compound & case & theory & remark & segregation energy from the same sort of site in bulk RuAl (negative if bound) at the most stable site [eV] \\
\hline
Ti on the Al site at the Σ3 (111)[1-10] symmetric tilt grain boundary of CsCl-type RuAl & 1.62 solute atoms/nm² & GGA-PBEsol & not checked against measurements; the solute's site lies off the boundary plane & 0.25 \\